DFT results

Q: What does DFT (PBE) give for a (0001)-oriented surface of TaW3 intermetallic (R-3m) (film 4.6 angstroms in thickness)?
A: The avg. NN distance r_NN is 2.526 Å, the film thickness t from the outermost nuclear positions is 3.348 Å and the smallest interatomic separation is 2.431 Å.

Q: What does r2SCAN meta-GGA give for a two-dimensional (2D) nanosheet of ordered ZrS0.5SeTe0.5?
A: The valence band maximum below the vacuum level is 5.39 eV.

Q: What does DFT (PBEsol) give for Cd substituting for Li in LiAuSn2 (P-3m1) (1 in 9)?
A: The electronic density of states near the Fermi level (within about 0.4 eV) is 0.344 states/eV per atom.

Task: estimate the r2SCAN meta-GGA result for the (110) surface of Heusler VMn2Al (Fm-3m) (4.1 Å film) (remark: doubtful).
Answer: electronic density of states near the Fermi level (within about 0.2 eV) 0.530 states/eV per atom, electron spin polarization in an energy window around E_F -25.62 % and largest local magnetic moment (spin contribution) 3.091 μ_B

Q: What does PBEsol+D3 give for N substituting for O (12-fold site) in La2O3 (C2/m) (under -4.5% of biaxial strain in the (11-20) plane, 1 in 15) (remark: doubtful: it includes the strain energy of another functional's geometry)?
A: The substitution energy E_sub is 5.07 eV.

Task: estimate the DFT (PBEsol) result for ordered Cd0.5Zn0.5Se0.5S0.5 (I212121).
Answer: average bond length from Se to its 4 closest atoms 2.536 Å

Q: What does PET-MAD-S 1.6+D3(BJ) (machine-learned potential) give for a (1 1 0)-oriented surface of yttrium scandium indium nitride YScInN3 (I4mm) (film 9.5 angstroms in thickness)?
A: The γ_surf is 1.30 J/m².

Q: What does DFT (PBEsol) give for a neutral Cd_{i} center in ordered CdS0.25Se0.5Te0.25 (Pm) (-1% biaxial strain in the (001) plane of the ordered structure, 32-atom supercell, referenced to the pure elements)?
A: The defect formation enthalpy ΔH_f is 1.61 eV.